tetragonal ZrGeTe (P4/nmm, #129), hafnium on the zirconium site (Hf_Zr), 12.5% Hf by LDA => theoretical HOMO-LUMO gap 0.000 eV
vacancy-ordered double perovskite Rb2SnBr6, (1 1 1) slab, 6.1 Å film by r2SCAN => theoretical VBM–CBM gap 2.19 eV